amorphous Si0.6Al0.4N1.2 on GaN by r2SCAN meta-GGA (remark: a learned potential made the glass) => insulator density 2.761 g/cm³, insulator's optical permittivity 3.922
Pnma SrCaSn(001) on F-43m ZnTe(111)B by r2SCAN+rVV10 with HSE06 band edges => valence offset (film less substrate) 0.86 eV, conduction offset (film less substrate) -0.55 eV
film of monoclinic NiWO$_4$(120) on orthorhombic CrSBr(001) by r2SCAN+rVV10 with HSE06 band edges => valence offset (film less substrate) -0.78 eV, conduction offset (film less substrate) 1.38 eV
cubic CoAl(110)/face-centered cubic Ac(110) interface by r2SCAN+rVV10 => work of separation 2.27 J/m², shortest distance across 2.54 Å, contact potential 2.19 eV
Ni substituting for Ti at the C49-TiSi$_2$(131)/Si(111) interface, 1.3×10¹⁴ per cm² by HSE06 hybrid DFT (remark: another sort of site lies lower; a nearly equal site gives another shift; an idealized interface; the same calculation in r2SCAN failed its lab check) => energy relative to the main interface site (as an interstitial, in the interface) -0.72 eV, energy relative to the main interface site (in place of Ti, in the first atomic layer of C49-TiSi2) 0.00 eV, energy relative to the main interface site (in place of Ti, in the interior of C49-TiSi2) 1.27 eV
amorphous Al$_2$O$_3$ covered by crystalline RuW by r2SCAN meta-GGA (remark: a learned potential made the glass) => work function of the parted electrode 4.837 eV, unrelaxed work of separation 2.097 J/m²
crystalline Hf3TiN4 on amorphous HfO2 by r2SCAN meta-GGA (remark: a learned potential made the glass) => work function of the parted electrode 4.377 eV, unrelaxed work of separation 1.466 J/m²
orthorhombic WP$_2$(111)/trigonal TiS$_2$(0001) interface by r2SCAN+rVV10 => shortest distance across 2.15 Å, interface dipole -1.30 eV